Computed values

Task: estimate the PBEsol result for Fe3CoMn2 in P4/mmm (remark: doubtful).
Answer: V/N 10.3 Å3/atom

Task: estimate the r2SCAN result for the magnesium cadmium sulfide Mg₂Cd₃S₅ in R3m (+0.75% biaxial strain in the (0001) plane).
Answer: relative change in the (0001) interplanar spacing -0.636 %